First-principles data

## Ca3RhZn3 [P-1], point defect Ga_Zn (3-fold site), substitution level 1/12
DFT (r2SCAN) results
lattice parameter a: 4.213 Å
unit-cell parameter b: 5.806 Å
c lattice constant: 14.54 Å
⟨dNN⟩ (dopant site, 3-fold coordination): 2.494 Å
change in cell volume per atom: -0.070 %

## Li2ZnSiS4 (100) [I-4], 11.1 Å thin film
hybrid DFT (HSE06) results
E_vac − E_VBM: 7.03 eV

## Heusler NbNi2Ga [Fm-3m]
DFT (r2SCAN) results
mean atomic volume: 13.0 Å³ per atom

## USbBi [P4/nmm], point defect Ge_Sb, substitution level 1/8
PBEsol+SOC results
density of electronic states g(E) within roughly 0.4 eV on either side of the Fermi level: 1.727 states/eV per atom
net spin magnetization integrated over the cell: 0.389 μ_B
largest local magnetic moment (spin contribution): 1.623 μ_B
maximum on-site orbital magnetic moment (absolute value): 2.825 μ_B

## alpha-tungsten monoboride (100) [I41/amd], 6.2 Å thin film
DFT (r2SCAN) results
density of electronic states g(E) within roughly 0.2 eV on either side of the Fermi level: 0.476 states/eV per atom

## V6RhCu [Pm-3], point defect Fe_Rh, substitution level 1/4
BEEF-vdW results
remark: doubtful: it includes the strain energy of another functional's geometry
substitution energy: 0.57 eV

## β-molybdenum diboride, point defect Re_Mo, substitution level 1/8
mBEEF results
remark: doubtful: it includes the strain energy of another functional's geometry
substitution energy: 0.77 eV

## Pt4In, (100)-cut slab, thickness ≈ 9 Å, indexed as {310} in the underlying cubic cell
PBEsol+SOC results
calculated band gap: 0.00 eV

## Cs2AgVS4 [Fddd], point defect Sn_V, substitution level 1/4
DFT (PBEsol) results
substitution energy: 3.04 eV

## CoFe [P4mm], neutral Co vacancy (site 3 of 4), 32-atom cell
DFT (PBEsol) results
average outward displacement of the defect's nearest neighbors: -0.076 Å
displacement d_max of the most displaced host atom: 0.078 Å

## CoPSe (cobalt phosphoselenide) [Pbca], (001) facet, 16.6 Å thin film
HLE16 results
calculated direct band gap: 0.569 eV

## Ti3FeRh2 (101) [P4/mmm], 11.2 Å thin film
DFT (r2SCAN) results
density of electronic states g(E) within roughly 0.2 eV on either side of the Fermi level: 0.708 states/eV per atom